crystal & space group & system & functional & minimum Li–Si interatomic distance in charge state +1 [Å] & Li off-site displacement, q = +1 [Å] & minimum Li–Si interatomic distance in charge state 0 [Å] & Li off-site displacement, q = 0 [Å] & minimum Li–Si interatomic distance in charge state -1 [Å] & Li off-site displacement, q = -1 [Å] \\
\hline
GeSi3 & P-4m2, #115 & Li_{Ge}, ordered phase of the alloy & DD-RSH-CAM & 2.48 & 0.31 & 2.42 & 0.21 & 2.32 & 0.54 \\